Simulation summary

crystal  case  theory  remark  result
Sc5Sn3/ZnO (10-10) stack  -  DFT-r2SCAN  -  interface energy E_int -4.23 J/m²
GaAsSb (81.25% Sb)/InAlAs (81.25% In) heterojunction, strained to InAs0.875P0.125 (001)  -  HSE06 + SOC  -  conduction band discontinuity ΔEc (positive if higher in In0.8125Al0.1875As) -0.446 eV; valence band discontinuity ΔEv (positive if higher in GaAs0.1875Sb0.8125) 0.603 eV; calculated band gap of GaAs0.1875Sb0.8125 0.474 eV; calculated band gap of In0.8125Al0.1875As 0.631 eV
β-Al0.75In0.25GaO3/β-Ga2O3 heterojunction, strained to β-AlGaO3 (010)  -  a dielectric-dependent hybrid + SOC  this method failed a lab check: barrier for holes  valence band discontinuity ΔEv (positive if higher in β-Al0.75In0.25GaO3) 0.084 eV
cubic BaZrO3 (100)/hexagonal BN (0001) stack  -  r²SCAN+rVV10  -  work of separation 0.48 J/m²; shortest nearest-neighbour distance across the interface 2.86 angstrom; dipole-induced potential shift at the interface 0.35 eV
ScSi(010)/Si(001) contact with Ge dopant atoms on interfacial Si sites  2D concentration of 1.69×10¹⁴ atoms per cm²  DFT-r2SCAN  the Fermi level reaches a band edge; an idealized interface; this method failed its lab check  n-type Schottky barrier height -0.04 eV; ΦBp 0.82 eV
hexagonal Sc5Ge3 (0001) on hexagonal AlN (10-10)  -  r²SCAN+rVV10 with HSE06 band edges  this method failed a lab check: a barrier's change between two metals on one substrate  electron barrier height 1.98 eV; hole barrier height 3.66 eV
ScAg/InGaAs2 (110) stack  -  DFT-r2SCAN  -  interface energy E_int -1.08 J/m²
trigonal Ti6O (10-11)/SiC (110) (F-43m) stack  -  r²SCAN+rVV10  -  shortest nearest-neighbour distance across the interface 2.02 angstrom; dipole-induced potential shift at the interface -1.13 eV